Simulation summary

| compound | space group | method | c44 [GPa] | Poisson's ratio νH in the Hill approximation | polycrystalline longitudinal elastic wave velocity vl [km s⁻¹] | vt (polycrystal) [km s⁻¹] | Debye temperature from elastic constants [K] |
|---|---|---|---|---|---|---|---|
| BaRhIrSi2 | I-4m2 | PET-OMat-S (machine-learned potential) | 45.07 | 0.217 | 4.129 | 2.483 | 296.5 |